DFT results

Compound	Method	E_vac − EF [eV]
CsCl-type PdIn(221) surface	r2SCAN meta-GGA	4.40